DFT results

hybrid DFT (HSE06) gives Ru3Zn (P4/mmm) a density of states within about 0.2 eV of the Fermi level of 0.850 states/eV per atom, a mean Fermi velocity of 4.877 10⁵ m/s, a shear modulus (Hill average) of 114.2 GPa, a Young's modulus (Hill average) of 297.2 GPa, an elastic constant C11 of 448.7 GPa and an elastic constant C12 of 133.7 GPa.
DFT-LDA gives MoAl4 (I4/m) a density of states within about 0.2 eV of the Fermi level of 0.509 states/eV per atom.